1. Ge4SSeTe2 [Pm, No. 6], 1.5 GPa: rev-vdW-DF2 (remark: doubtful) a-axis length 4.430 Å, c-axis lattice parameter 10.98 Å, maximum first-shell bond length around tellurium 2.791 Å
2. Fe-Ni compound Fe3Ni2 [P4/mmm, No. 123], -2.4% equibiaxial strain in (001): PBE cell volume per atom 11.1 Å3/atom